r2SCAN with HSE06 band edges predicts that the point defect Ga(Be) in RbBe2P3O10 (space group No. 15) (in the growth regime where the defect forms most readily) has a defect formation energy of the +1 charge state for EF at the valence band edge of -2.87 eV, a defect formation energy of the 0 charge state for EF at the valence band edge of 2.56 eV and a defect formation energy of the -1 charge state for EF at the valence band edge of 7.29 eV.

r²SCAN gives the (101) surface of Cu2FeSiSe4 (space group I-42m) (ending in half a plane of Fe over Se, from the bulk band edges) an ionisation energy of 5.55 eV.